Simulation summary

formula & symmetry & case & method & remark & solute–vacancy binding enthalpy at 0 K (positive when the pair is bound) [eV] \\
\hline
RhAl & Pm$\bar{3}$m, no. 221 & vacancy-mediated migration of Re, replacing rhodium, with a rhodium-site vacancy as its partner & r2SCAN meta-GGA & not checked against measurements & -0.07 \\